monoclinic CaLa₃Pt₈ (space group No. 8), K substituting for La (next to 1 Ca, 3 La and 12 Pt), substitution level 1/9 | r2SCAN+SOC | density of states within about 0.4 eV of the Fermi level: 0.539 states/eV per atom
tetragonal Fe₈Pt (space group No. 139) | r2SCAN meta-GGA | density of states within about 0.4 eV of the Fermi level: 0.539 states/eV per atom | spin polarisation near the Fermi level: -54.13 % | largest spin moment on one atom: 2.914 μB
Au8Ag3In2 (space group Cmmm), neutral Ag-on-In antisite, 26-atom cell | r2SCAN+D4+SOC | density of states within about 0.4 eV of the Fermi level: 0.288 states/eV per atom
trigonal Y₃NiSn₅ (space group No. 157) | DFT-LDA | density of states within about 0.4 eV of the Fermi level: 0.610 states/eV per atom
orthorhombic TaIr (space group No. 51) | rVV10 | density of states within about 0.4 eV of the Fermi level: 0.778 states/eV per atom
monoclinic Pt₃Ni₅ (space group No. 12), Au substituting for Ni (next to 9 Ni and 3 Pt), substitution level 1/15 | DFT (PBEsol) | density of states within about 0.4 eV of the Fermi level: 1.476 states/eV per atom | spin polarisation near the Fermi level: -49.77 % | net spin moment of the cell: 11.93 μB | largest spin moment on one atom: 0.777 μB
corundum-type dititanium trioxide (space group No. 167), Nb substituting for Ti, substitution level 1/16 | r2SCAN meta-GGA | density of states within about 0.4 eV of the Fermi level: 0.529 states/eV per atom
Ta3MoC4 (space group Pm-3m) | DFT (PBEsol) | density of states within about 0.4 eV of the Fermi level: 0.402 states/eV per atom
rhombohedral TaRuCu₃Pt (space group No. 160) | r2SCAN meta-GGA | density of states within about 0.4 eV of the Fermi level: 0.791 states/eV per atom | shear modulus (Hill average): 70.60 GPa | Young's modulus (Hill average): 192.3 GPa | highest zone-centre vibration of the computed cell: 382.5 cm⁻¹ | Poisson's ratio (Hill average): 0.362 | longitudinal speed of sound in a polycrystal: 4.875 km/s
Ga6NAs4Sb (space group Cm), neutral H interstitial, 36-atom cell | HSE06 hybrid DFT | density of states within about 0.4 eV of the Fermi level: 0.069 states/eV per atom
cubic RuRh₇ (space group No. 225), neutral Ru vacancy, cell size N_atoms = 32 | BLYP | density of states within about 0.4 eV of the Fermi level: 1.284 states/eV per atom
hexagonal PtNi₆Sn (space group No. 187), neutral Ni vacancy (site 1 of 2), cell size N_atoms = 24 | r2SCAN meta-GGA | density of states within about 0.4 eV of the Fermi level: 1.065 states/eV per atom | spin polarisation near the Fermi level: -55.77 % | net spin moment of the cell: 9.838 μB | largest spin moment on one atom: 0.628 μB
Ba8Bi5Se (space group I-4), neutral Bi vacancy (site 1 of 2), 28-atom cell | N12 | density of states within about 0.4 eV of the Fermi level: 0.162 states/eV per atom
cubic ZrFeCo₄ (space group No. 216) | MS-PBEl (remark: doubtful: the average over energy may be far from the value at the Fermi level itself, and can even change the other way) | density of states within about 0.4 eV of the Fermi level: 0.835 states/eV per atom | spin polarisation near the Fermi level: -53.21 %
cubic CoGaSn (space group No. 216) | r2SCAN meta-GGA | density of states within about 0.4 eV of the Fermi level: 0.679 states/eV per atom
monoclinic Y₂PdGa₂ (space group No. 12), Zn substituting for Ga (4-fold site), x_Zn = 8.33% | r2SCAN+SOC | density of states within about 0.4 eV of the Fermi level: 0.647 states/eV per atom
orthorhombic Sr₄AuZn₃ (space group No. 25), Ni substituting for Au, substitution level 1/4 | HSE06 hybrid DFT | density of states within about 0.4 eV of the Fermi level: 0.647 states/eV per atom
tetragonal ordered SrPd₂In₁.₅Ga₀.₅ (space group No. 115) | HSE06 hybrid DFT | density of states within about 0.4 eV of the Fermi level: 0.395 states/eV per atom
RuIn2BiO8 (space group Cmmm), neutral In vacancy, 24-atom cell | r2SCAN meta-GGA | density of states within about 0.4 eV of the Fermi level: 0.223 states/eV per atom | spin polarisation near the Fermi level: -7.28 % | net spin moment of the cell: 0.957 μB | largest spin moment on one atom: 0.351 μB
CuMoO4-III (space group P-1) | DFT (PBEsol) (remark: not the ground state; doubtful: the moment doesn't fit the electron count, so bands are partly filled on this k-mesh) | density of states within about 0.4 eV of the Fermi level: 0.228 states/eV per atom | spin polarisation near the Fermi level: -15.13 % | largest spin moment on one atom: 0.540 μB
tetragonal TiNb₂Sn (space group No. 131), neutral Sn vacancy, cell size N_atoms = 32 | r2SCAN+SOC (remark: doubtful: the average over energy may be far from the value at the Fermi level itself, and can even change the other way) | density of states within about 0.4 eV of the Fermi level: 1.208 states/eV per atom
PdTl2F5 (space group P4/mmm), neutral F interstitial, 32-atom cell | DFT (PBEsol) (remark: doubtful: the k-mesh, or the interpolation on it, may be too coarse) | density of states within about 0.4 eV of the Fermi level: 0.130 states/eV per atom
monoclinic Sc₆Se₅ (space group No. 12) | HSE06 hybrid DFT | density of states within about 0.4 eV of the Fermi level: 0.482 states/eV per atom
monoclinic HfTa₄VC₄ (space group No. 10), neutral C self-interstitial, cell size N_atoms = 30 | r2SCAN+SOC | density of states within about 0.4 eV of the Fermi level: 0.371 states/eV per atom
orthorhombic Ti₅Cu (space group No. 65) | optPBE-vdW | density of states within about 0.4 eV of the Fermi level: 1.521 states/eV per atom
rhombohedral BiRu₂AlO₆ (space group No. 146) | DFT-LDA | density of states within about 0.4 eV of the Fermi level: 0.603 states/eV per atom | spin polarisation near the Fermi level: -32.66 % | largest spin moment on one atom: 0.744 μB
cubic trichromium silicide (space group No. 223), In substituting for Cr, substitution level 1/24 | r2SCAN meta-GGA | density of states within about 0.4 eV of the Fermi level: 0.699 states/eV per atom
Mo₂GaC MAX phase, Li substituting for Mo, substitution level 1/16 | HSE06 hybrid DFT | density of states within about 0.4 eV of the Fermi level: 0.385 states/eV per atom
tetragonal ZrIr₂Pt (space group No. 123), neutral antisite Pt on the Ir sublattice, cell size N_atoms = 32 | r2SCAN meta-GGA | density of states within about 0.4 eV of the Fermi level: 0.502 states/eV per atom
tetragonal TiMn₂Al (space group No. 123), neutral antisite Ti on the Al sublattice, cell size N_atoms = 32 | DFT (PBEsol) | density of states within about 0.4 eV of the Fermi level: 0.797 states/eV per atom | spin polarisation near the Fermi level: -52.83 % | net spin moment of the cell: 21.39 μB | largest spin moment on one atom: 1.681 μB
monoclinic disilicon carbide (space group No. 8), B substituting for C (site 1 of 4), substitution level 1/12 | GFN1-xTB (tight binding) | density of states within about 0.4 eV of the Fermi level: 0.112 states/eV per atom
orthorhombic RuIrO₄ (space group No. 65) | mBEEF | density of states within about 0.4 eV of the Fermi level: 0.446 states/eV per atom